With r²SCAN, we obtain for YbNi2H7 (P6/mmm) a density of 7.22 g/cc, an energy relative to the most stable decomposition products of 144 meV atom⁻¹, a cohesive energy (E_coh) of 2.96 eV atom⁻¹ and a DOS at EF of 0.30 per eV per atom.